{"compound": "InGa3Al2N6", "space_group": "Pm", "system": "Pb substituting for Al (site 2 of 2), 1 in 4", "method": "LAK", "remark": "doubtful: it includes the strain energy of another functional's geometry", "substitution energy [eV]": 6.3}
{"compound": "ordered HfS1.5Se0.5", "space_group": "Cm", "method": "PBE+D3(BJ)", "formation energy [eV/atom]": -1.6}
{"compound": "spinel LiTi2S4", "method": "PBE", "formation energy [eV/atom]": -1.4}
{"compound": "LaMn2Ge2", "space_group": "I4/mmm", "system": "(101) surface plane, film 3.8 angstroms in thickness", "method": "PBE", "remark": "doubtful: it includes the strain energy of another functional's geometry", "surface energy [J/m2]": 1.5}
{"compound": "fcc copper", "system": "(111) surface plane, film 8.4 angstroms in thickness", "method": "PBEsol", "work function [eV]": 4.9, "experiment": "work function = 4.76 eV ((111) face, photoelectric)"}
{"compound": "PdPb2", "space_group": "I4/mcm", "method": "r²SCAN", "density of states within about 0.2 eV of the Fermi level [states/eV per atom]": 0.464}
{"compound": "Al4GeO8", "space_group": "C2/m", "method": "rigid-ion Morse (force field)", "remark": "without LO-TO splitting", "highest zone-center phonon frequency [cm-1]": 953}
{"compound": "ordered Mg0.5Zn0.5O", "space_group": "P3m1", "system": "neutral Mg_Zn (site 2 of 2), 32-atom supercell, elemental reference states", "method": "PBE", "formation energy [eV]": -2.5}
{"compound": "Ru3Ga4", "space_group": "C2/m", "method": "MACE-MPA-0 (machine-learned potential)", "shear modulus (Hill average) [GPa]": 33.92, "Young's modulus (Hill average) [GPa]": 89.57}
{"compound": "B2CSe", "space_group": "R3m", "system": "P_Se, site fraction 1/7", "method": "r²SCAN", "remark": "doubtful: the moment doesn't fit the electron count, so bands are partly filled on this k-mesh", "net spin moment of the cell [μB]": 0.555, "largest spin moment on one atom [μB]": 0.037}
{"compound": "TaWMo", "space_group": "I4mm", "system": "neutral H interstitial, 27-atom cell, from the pure elements", "method": "PBE", "remark": "doubtful: it includes the strain energy of another functional's geometry", "formation energy [eV]": 0.3}
{"compound": "HfSnC2", "space_group": "P-4m2", "method": "PBE", "density [g/cm³]": 8.131, "mean distance to the nearest neighbour [Å]": 2.192, "mean distance from Hf to its 4 nearest neighbours [Å]": 2.183, "mean distance from Sn to its 4 nearest neighbours [Å]": 2.218}
{"compound": "B1 sodium chloride", "system": "(110) surface plane, film 10.0 angstroms in thickness", "method": "PBE+D3", "electron affinity [eV]": 2.0, "experiment": "NaCl (rock salt, Fm-3m): electron affinity = 0.5 eV (single crystal, from lowering of Na work function at Na colloids in NaCl, photoconductivity versus photoemission threshold)"}
{"compound": "RuPtGeSi", "space_group": "P21", "system": "(001) surface plane, film 14.7 angstroms in thickness", "method": "PET-OMat-S (machine-learned potential)", "surface energy [J/m2]": 1.0}
{"compound": "Cd2ZnSTe2", "space_group": "Cm", "method": "LDA", "remark": "doubtful: it includes the strain energy of another functional's geometry", "formation energy [eV/atom]": -0.4}
{"compound": "Ti2CN", "space_group": "Pmmn", "system": "neutral N_C, 32-atom supercell, elemental reference states", "method": "PET-OMAD-S (machine-learned potential)", "formation energy [eV]": -2.0}
{"compound": "diindium pentatelluride", "space_group": "Cmc21", "method": "PBE+D3(BJ)", "formation energy [eV/atom]": -0.2, "experiment": "In2Te5 (phase not stated): formation enthalpy = -175.3 kJ/mol (298.15 K)"}
{"compound": "LiO4I", "space_group": "I41/a", "system": "nanosheet, number of layers: 1", "method": "PBEsol+D3", "calculated band gap [eV]": 2.1}
{"compound": "CdBiO2Br", "space_group": "P21/m", "system": "(010) surface plane, film 4.2 angstroms in thickness", "method": "PBE+D3(BJ)", "electron affinity [eV]": 3.6}
{"compound": "CdScInO4", "space_group": "R3m", "system": "(11-20) surface, 8.7 Å film", "method": "HSE06+D3(BJ)", "calculated smallest direct gap [eV]": 2.862}
{"compound": "KLaTi2O6", "space_group": "P4/mmm", "system": "neutral Va_Ti, 40-atom simulation cell", "method": "PBE", "remark": "doubtful: the moment doesn't fit the electron count, so bands are partly filled on this k-mesh", "net spin moment of the cell [μB]": 2.875, "largest spin moment on one atom [μB]": 0.544}
{"compound": "Hf4PtCd", "space_group": "C2/m", "system": "(100) surface plane, film 22.6 angstroms in thickness", "method": "PBEsol", "density of states within about 0.2 eV of the Fermi level [states/eV per atom]": 0.958}
{"compound": "Li3BN2", "space_group": "I41/amd", "system": "Si substituting for N, 1 in 8", "method": "r²SCAN", "remark": "doubtful: the moment doesn't fit the electron count, so bands are partly filled on this k-mesh", "net spin moment of the cell [μB]": 0.500, "largest spin moment on one atom [μB]": 0.109}
{"compound": "Fe3Co2Ni", "space_group": "Cmmm", "system": "(010) surface, 17.5 Å film", "method": "RPBE", "density of states within about 0.2 eV of the Fermi level [states/eV per atom]": 0.909, "spin polarisation near the Fermi level [%]": -70.64, "largest spin moment on one atom [μB]": 3.022}
{"compound": "Ti6CN5", "space_group": "Cmmm", "method": "r²SCAN", "calculated band gap [eV]": 0.0}
{"compound": "ordered GaP0.75As0.25", "space_group": "P3m1", "method": "HSE06", "calculated widest gap near the Fermi level [eV]": 1.711, "calculated gap between filled and empty levels [eV]": 1.711, "experiment": "GaP0.75As0.25 (alloy, F-43m): band gap = 2.12 eV (300 K, indirect, single-crystal epitaxial film, optical measurement)"}
{"compound": "Ga2NP", "space_group": "P3m1", "system": "neutral Cu interstitial, 36-atom cell", "method": "PBEsol", "largest shift of a host atom [Å]": 0.536}
{"compound": "Tc", "space_group": "Fm-3m", "method": "PBE", "lattice constant a [Å]": 3.868, "density [g/cm³]": 11.23, "mean distance to the nearest neighbour [Å]": 2.735, "mean distance from Tc to its 12 nearest neighbours [Å]": 2.735, "experiment": "Tc (hex, P63/mmc): density = 11.5 g/cm³"}
{"compound": "Pb6SSe5", "space_group": "C2/m", "system": "(010) surface plane, film 13.1 angstroms in thickness", "method": "MACE-MPA-0 (machine-learned potential)", "surface energy [J/m2]": 0.2}
{"compound": "zinc oxide", "system": "(10-10)-cut slab, thickness ≈ 14 Å, Ni substituted for the outermost Zn", "method": "PBE", "ionization energy [eV]": 5.4}
{"compound": "Ga6PAs2Sb3", "space_group": "Pm", "system": "neutral Va_Ga (site 5 of 6), 24-atom supercell, elemental reference states", "method": "PBEsol", "remark": "doubtful", "formation energy [eV]": 1.6}
{"compound": "SnWO5", "space_group": "Pmc21", "method": "r²SCAN", "lattice constant a [Å]": 3.436, "lattice constant c [Å]": 5.436, "density [g/cm³]": 5.750, "mean distance to the nearest neighbour [Å]": 1.844, "mean distance from W to its 4 nearest neighbours [Å]": 1.803}